Computed values

| Crystal | Symmetry | System | Functional | Density of states within about 0.4 eV of the Fermi level [states/eV per atom] |
|---|---|---|---|---|
| fluorite-type PtAl₂ | #225 | substitutional Co on the Pt site, substituted fraction x = 1/8 | vdW-DF3-opt1 | 0.428 |